First-principles data

the gas-phase dissociation GeCl2(NMe2)2 → GeCl(NMe2)2 + Cl was studied in r2SCAN-D4//ωB97X-D3(BJ) (remark: not checked against measurements), where its BDE at 0 K equals 3.91 eV.
Within HSE06 hybrid DFT, wurtzite AlN containing 50 at.% yttrium relative to total cations (stress-free, one quasi-random Al24Y24N48 cell, single domain) (remark: the same calculation in r2SCAN+rVV10 missed its lab check) is found to have a piezoelectric charge constant d33 of 34.7 pm/V, a piezoelectric charge constant d31 of -14.4 pm/V, a piezoelectric charge constant d15 of -3.2 pm/V and a clamped-film piezoelectric coefficient d33,f along c of 15.51 pm/V.
The reaction RuCpEt(CO)2 → Ru(C5H5)Et(CO)* + CO (RuCpEt(CO)2 = dicarbonyl(cyclopentadienyl)(ethyl)ruthenium) on amorphous Al2O3 with 7.2 OH/nm² (1.11 nm² cell, gas at 10 Pa) was studied in transition-state theory on ωB97M-V//r2SCAN+rVV10 (remark: r2SCAN+rVV10 missed its lab check on sticking probabilities; includes a surface proton's move; one patch of a glass that a learned potential made; the slab has a lower form; with estimated vibrations), where its log10(net TOF / s⁻¹) at 150 °C, without competing reactions equals -14.2, its log10(net TOF / s⁻¹) at 250 °C, without competing reactions equals -11.8, its log10(net TOF / s⁻¹) at 350 °C, without competing reactions equals -10.2 and its log10(net TOF / s⁻¹) at 450 °C, without competing reactions equals -9.0.
Within r2SCAN on r2SCAN+rVV10 geometries, a surface Ti atom (bonded to 5 N, and to S of the adsorbate; 0.1 Å below the adsorbate-free surface's top heavy atom) beside intact adsorbed MeSH on clean TiN(100) slab (coverage 0.86 per nm²) is found to have a Ti Bader charge (ground state) of 1.82 e and a Bader charge of Ti with the core hole (hole charge included) of 1.44 e.
Within B3LYP-D4/C-PCM with no outer waters, Ni(CH2N5)(H2O)5⁺ (aq) (octahedral, triplet, ligand bound by 1 ring N; ligand, in any protonation state: 5-aminotetrazolate) is found to have a bond distance from Ni to the endocyclic N atom of the ligand of 2.037 Å, a shortest nickel–water bond length of 2.097 Å and a max. nickel–water bond length r(Ni–Ow) of 2.114 Å.
Within r2SCAN meta-GGA, a-SiOₓ, x = 1.5, with a single Ca interstitial (charge +1, mean over cells) (remark: the glass is a bond-switching model; charge or spin leaves the guest in some cells) is found to have a net spin moment at the migration saddle point of 1 Bohr magnetons, a distance from Ca to its nearest atom at the transition state of migration of 2.24 Å and an E_strain(TS) of the amorphous host, migration of 0.62 eV.
O interstitial in amorphous In2O3 (at a site where it rests at charge 0 as a peroxide ion, with O bonded to In at 2.13 Å, In at 2.21 Å, and O bonded to In at 2.18 Å, In at 2.28 Å) was studied in DD-PBE0 (remark: a learned potential made the glass; not checked against measurements, and a related check on crystals missed; one site in one model), where its charge-state transition level (2-/0) under the CBM equals 0.58 eV and its charge-state transition level (2-/0) referenced to the VBM equals 2.02 eV.
Within LC-ωPBE-D3(BJ)/SMD//B3LYP-D4 with no outer waters and a literature proton hydration energy, the aqueous equilibrium [Ge(OH)(H2O)3]⁺ ⇌ [Ge(OH)2(H2O)] + H2O + H⁺ (remark: the same calculation in ωB97M-V/SMD missed its lab check; the method's mean absolute error on like measurements is 4.1 log units) is found to have a pK_a at 25 °C of -3.5.